Simulation summary

formula	case	functional	remark	initial-state Zn 1s binding-energy shift (relative to its element's mean in the defect-free film) [eV]	initial-state Zn 1s binding-energy shift (relative to the same atom without the defect) [eV]
amorphous gallium zinc oxide with an atomic Ga:Zn ratio of 1:5	Zn atom (bonded to 4 O; 3.88 Å from the defect) at an O vacancy holding one H (charge +1; as H on metal; the missing O was bonded to 1 Ga and 2 Zn; nearest metals Ga at 1.7 Å, Zn at 1.9 Å, Zn at 2.1 Å, Ga at 3.2 Å and Zn at 3.2 Å)	r2SCAN	not checked against measurements; a learned potential made the glass; without the cell's charged background, about 0.2 eV higher per unit of positive charge; with the core hole its sign may differ	-0.30	-0.13